Computed values

[revTPSS] ZrHfSiGe (space group Pmm2) (remark: doubtful: it includes the strain energy of another functional's geometry): ΔEf = -0.63 eV per atom
[optB88-vdW] Ti2CS2 (space group I4/mmm) (remark: doubtful: it includes the strain energy of another functional's geometry): ΔEf = -0.92 eV per atom
[PBEsol] HfGeN2 (space group P4/mmm): ΔEf = -0.70 eV per atom
[LAK] Li2TaNbO6 (space group R-3) (remark: doubtful: it includes the strain energy of another functional's geometry): ΔEf = -2.88 eV per atom
[PBE] Au6HgSn (space group R-3m) (remark: doubtful: it includes the strain energy of another functional's geometry): ΔEf = 0.08 eV per atom
[PBEsol] Pb3Zr2O7 (space group I4/mmm): ΔEf = -2.24 eV per atom
[r2SCAN+rVV10] CdSnTe2 (space group P-6m2): ΔEf = -0.15 eV per atom
[revPBE] LaYSc2O6 (space group P4/mmm) (remark: doubtful: it includes the strain energy of another functional's geometry): ΔEf = -3.14 eV per atom